First-principles data

## AgLi$_{3}$ (space group I4/mmm)
DFT (PBE) results
electronic DOS in a window of about ±0.2 eV centered on the Fermi energy: 0.363 states/eV per atom
modulus of rigidity (Hill average): 10.31 GPa
VRH Young's modulus: 27.31 GPa
C11: 35.46 GPa
C12: 17.66 GPa
C13: 24.59 GPa

## Bi$_{2}$Co$_{4}$LiP (space group P4/mmm)
WC results
remark: doubtful
electronic DOS in a window of about ±0.2 eV centered on the Fermi energy: 1.111 states/eV per atom

## hcp Ru (space group P63/mmc), +2.25% biaxial strain in the (0001) plane
r2SCAN meta-GGA results
electronic DOS in a window of about ±0.2 eV centered on the Fermi energy: 0.781 states/eV per atom
⟨v$_{F}$⟩: 6.856 10⁵ m/s
energy difference ΔE with respect to the unstrained lattice: 25.95 meV atom⁻¹
⟨σ$_{∥}$⟩ (tension positive): 13.43 GPa

## GeNiPtSi (space group Pm), -0.75% uniaxial deformation along [010]
DFT-LDA results
electronic DOS in a window of about ±0.2 eV centered on the Fermi energy: 0.321 states/eV per atom

## Fe$_{2}$Ni$_{2}$Pt (space group Cm)
DFT (PBE) results
electronic DOS in a window of about ±0.2 eV centered on the Fermi energy: 0.864 states/eV per atom
spin polarization near E$_{F}$: -61.23 %
largest atomic spin magnetic moment: 2.751 μ_B

## Ti2NbTa2C5 (space group R3m), -0.75% uniaxial strain along [0001]
DFT (PBEsol) results
electronic DOS in a window of about ±0.2 eV centered on the Fermi energy: 0.321 states/eV per atom
energy difference ΔE with respect to the unstrained lattice: 0.876 meV atom⁻¹
σ (uniaxial, tension positive): -3.490 GPa

## Mo$_{2}$NiPt (space group P2/m)
DFT (PBEsol) results
electronic DOS in a window of about ±0.2 eV centered on the Fermi energy: 1.040 states/eV per atom
⟨v$_{F}$⟩: 4.416 10⁵ m/s

## InS (space group P6$_{3}$mc)
DFT-LDA results
remark: doubtful
electronic DOS in a window of about ±0.2 eV centered on the Fermi energy: 0.460 states/eV per atom
⟨v$_{F}$⟩: 5.766 10⁵ m/s

## O$_{6}$RuSr$_{2}$Ti (space group P4/mmm)
revPBE results
electronic DOS in a window of about ±0.2 eV centered on the Fermi energy: 0.336 states/eV per atom

## ordered Si$_{0.5}$Ge$_{0.125}$Sn$_{0.375}$ (space group P2)
DFT (PBEsol) results
electronic DOS in a window of about ±0.2 eV centered on the Fermi energy: 0.041 states/eV per atom

## AuFeIr$_{6}$ (space group P4/mmm)
DFT (PBEsol) results
electronic DOS in a window of about ±0.2 eV centered on the Fermi energy: 1.326 states/eV per atom
spin polarization near E$_{F}$: 30.39 %
largest atomic spin magnetic moment: 2.471 μ_B

## ordered ZrSi$_{1.5}$Ge$_{0.5}$C$_{2}$ (space group R3m)
r2SCAN meta-GGA results
electronic DOS in a window of about ±0.2 eV centered on the Fermi energy: 0.169 states/eV per atom

## CSiW$_{2}$ (space group R$\bar{3}$m)
WC results
electronic DOS in a window of about ±0.2 eV centered on the Fermi energy: 0.555 states/eV per atom
⟨v$_{F}$⟩: 5.020 10⁵ m/s

## HfS$_{6}$SnSr$_{2}$ (space group P4/mmm), pressure: 2.5 GPa
rSCAN results
remark: doubtful
electronic DOS in a window of about ±0.2 eV centered on the Fermi energy: 0.059 states/eV per atom

## Hf$_{2}$MoN$_{4}$Zr (space group P3m1)
rev-vdW-DF2 results
electronic DOS in a window of about ±0.2 eV centered on the Fermi energy: 0.407 states/eV per atom

## Ni4ZnO5 (space group Immm), +2% biaxial strain in the (001) plane
DFT (PBE) results
electronic DOS in a window of about ±0.2 eV centered on the Fermi energy: 0.287 states/eV per atom
spin polarization near E$_{F}$: 8.00 %
largest atomic spin magnetic moment: 1.566 μ_B
energy difference ΔE with respect to the unstrained lattice: 5.562 meV atom⁻¹
⟨σ$_{∥}$⟩ (tension positive): 4.935 GPa

## NiSi$_{4}$Ti (space group Amm2), pressure: 5 GPa
r2SCAN meta-GGA results
remark: doubtful: the average over energy may be far from the value at the Fermi level itself, and can even change the other way
electronic DOS in a window of about ±0.2 eV centered on the Fermi energy: 0.511 states/eV per atom

## trigonal ZrWHfC₃ (space group P3m1, trigonal), on the lattice of ZrWTaC3
r2SCAN meta-GGA results
electronic DOS in a window of about ±0.2 eV centered on the Fermi energy: 0.224 states/eV per atom

## ScTaGe4 (space group F222)
DFT (PBEsol) results
electronic DOS in a window of about ±0.2 eV centered on the Fermi energy: 0.354 states/eV per atom

## LaRe$_{3}$Si$_{2}$ (space group P6/mmm)
LDA (VWN) results
remark: doubtful
electronic DOS in a window of about ±0.2 eV centered on the Fermi energy: 0.782 states/eV per atom

## delta-NW (space group P$\bar{6}$m2), +2% (0001) biaxial strain
WC results
electronic DOS in a window of about ±0.2 eV centered on the Fermi energy: 0.485 states/eV per atom
⟨v$_{F}$⟩: 7.239 10⁵ m/s
energy difference ΔE with respect to the unstrained lattice: 16.25 meV atom⁻¹
⟨σ$_{∥}$⟩ (tension positive): 12.18 GPa

## ordered In$_{0.6}$Ga$_{0.4}$Sb (space group R3m), +1.5% (0001) biaxial strain
DFT (PBEsol) results
remark: doubtful
electronic DOS in a window of about ±0.2 eV centered on the Fermi energy: 0.041 states/eV per atom

## ordered PtTiGe$_{0.5}$Si$_{1.5}$ (space group Pm), in the Pt$_{2}$Ni$_{2}$GeSi$_{3}$ lattice
optB86b-vdW results
electronic DOS in a window of about ±0.2 eV centered on the Fermi energy: 0.526 states/eV per atom

## CNZr$_{2}$ (space group P4/mmm), +3% (100) biaxial strain
r2SCAN meta-GGA results
electronic DOS in a window of about ±0.2 eV centered on the Fermi energy: 0.255 states/eV per atom
⟨v$_{F}$⟩: 8.152 10⁵ m/s
energy difference ΔE with respect to the unstrained lattice: 36.39 meV atom⁻¹
⟨σ$_{∥}$⟩ (tension positive): 14.76 GPa

## Al$_{2}$Ge$_{2}$Sr (space group P$\bar{3}$m1), in the SrAl$_{2}$Si$_{2}$ lattice
DFT (PBE) results
electronic DOS in a window of about ±0.2 eV centered on the Fermi energy: 0.111 states/eV per atom
Drude plasma energy ħω_p averaged over directions: 1.611 eV
intraband plasma energy for polarisation parallel to the basal plane: 1.845 eV
Drude plasma energy ħω_p along the c axis: 0.988 eV
(ρλ)_avg over directions: 92.47 10⁻¹⁶ Ω m²
ρ$_{0λ}$ within the basal plane: 72.95 10⁻¹⁶ Ω m²

## AgAuSn$_{2}$ (space group P$\bar{6}$m2)
DFT (PBE) results
electronic DOS in a window of about ±0.2 eV centered on the Fermi energy: 0.388 states/eV per atom

## B2 AlCo (space group Pm$\bar{3}$m), in the CoFe lattice
DFT (PBE) results
electronic DOS in a window of about ±0.2 eV centered on the Fermi energy: 0.438 states/eV per atom
⟨v$_{F}$⟩: 3.117 10⁵ m/s
largest atomic spin magnetic moment: 0.000 μ_B

## Au (space group I4/mmm)
WC results
electronic DOS in a window of about ±0.2 eV centered on the Fermi energy: 0.288 states/eV per atom
⟨v$_{F}$⟩: 13.71 10⁵ m/s

## AsCsTe$_{2}$ (space group P4/mbm)
WC results
electronic DOS in a window of about ±0.2 eV centered on the Fermi energy: 0.717 states/eV per atom

## CGeSi (space group Imm2)
GFN1-xTB (tight binding) results
electronic DOS in a window of about ±0.2 eV centered on the Fermi energy: 0.054 states/eV per atom

## BiNa$_{2}$SbSc (space group P4/nmm), in the Na$_{2}$NdBiSb lattice
DFT (PBE) results
remark: doubtful
electronic DOS in a window of about ±0.2 eV centered on the Fermi energy: 0.347 states/eV per atom

## Cu$_{2}$Sc (space group I4/mmm)
LAK results
electronic DOS in a window of about ±0.2 eV centered on the Fermi energy: 0.331 states/eV per atom
⟨v$_{F}$⟩: 5.547 10⁵ m/s